First-principles data

When Y₂ZnAl (Amm2, no. 38) is calculated with LDA, the density of states within about 0.4 eV of the Fermi energy is 1.049 states/eV per atom. We ran PBEsol on Zr₂Al₂Si₂C₅ (R3̄m, no. 166) and found that its enthalpy of formation is -0.4 eV atom⁻¹.